{"formula": "RbWN2F", "sg": "P4/mmm", "case": "neutral Rb vacancy, 30-atom cell", "xc": "PBE", "remark": "doubtful: the average over energy may be far from the value at the Fermi level itself, and can even change the other way", "D(E) averaged from about 0.4 eV below to about 0.4 eV above EF [states/eV per atom]": 0.365}
{"formula": "Mo6GaSb", "sg": "Pm-3", "case": "neutral Mo-on-Ga antisite, 32-atom cell", "xc": "PW91", "D(E) averaged from about 0.4 eV below to about 0.4 eV above EF [states/eV per atom]": 0.650}
{"formula": "Ag1 Sc1 Sn1", "sg": "P31m, No. 157", "case": "neutral Vac(Sc), 27-atom host supercell", "xc": "LDA", "D(E) averaged from about 0.4 eV below to about 0.4 eV above EF [states/eV per atom]": 0.426}
{"formula": "C5 Si3 V2", "sg": "P3m1, No. 156", "xc": "r2SCAN", "D(E) averaged from about 0.4 eV below to about 0.4 eV above EF [states/eV per atom]": 0.339, "spin polarisation in the vicinity of the Fermi level [%]": 17.08, "largest atomic spin magnetic moment [μB]": 0.196}
{"formula": "CsCl-type TiOs", "case": "neutral Vac(Ti), 32-atom host supercell", "xc": "PBEsol", "D(E) averaged from about 0.4 eV below to about 0.4 eV above EF [states/eV per atom]": 0.385}
{"formula": "titanium oxybromide", "sg": "Pmmn, No. 59", "case": "Te(Br), 25% Te-doped", "xc": "rev-vdW-DF2", "D(E) averaged from about 0.4 eV below to about 0.4 eV above EF [states/eV per atom]": 0.649}
{"formula": "Cu1 Hg1 Zr4", "sg": "P4/mmm, No. 123", "case": "neutral Zr(Hg), 24-atom host supercell", "xc": "PBEsol", "D(E) averaged from about 0.4 eV below to about 0.4 eV above EF [states/eV per atom]": 0.927}
{"formula": "Cr3NiSb4", "sg": "P-3m1", "case": "As substituting for Sb (next to 6 Cr), 25% As", "xc": "LDA", "D(E) averaged from about 0.4 eV below to about 0.4 eV above EF [states/eV per atom]": 0.778, "spin polarisation in the vicinity of the Fermi level [%]": 6.41, "total magnetization of the cell [μB]": 7.269, "largest atomic spin magnetic moment [μB]": 2.307}
{"formula": "titanium monohydride", "sg": "Fm-3m, No. 225", "case": "neutral Vac(H), 54-atom host supercell", "xc": "PBEsol", "D(E) averaged from about 0.4 eV below to about 0.4 eV above EF [states/eV per atom]": 0.873}
{"formula": "ordered Hf0.75Zr0.25C", "sg": "Pmmm, No. 47", "xc": "r2SCAN+SOC", "D(E) averaged from about 0.4 eV below to about 0.4 eV above EF [states/eV per atom]": 0.122}
{"formula": "MoCoSi", "sg": "F-43m", "case": "Ru substituting for Co, 25% Ru", "xc": "PBE", "remark": "doubtful", "D(E) averaged from about 0.4 eV below to about 0.4 eV above EF [states/eV per atom]": 0.827}
{"formula": "N1 P1 Y2", "sg": "R-3m, No. 166", "case": "La(Y), 1 out of 14", "xc": "PBE", "D(E) averaged from about 0.4 eV below to about 0.4 eV above EF [states/eV per atom]": 0.150}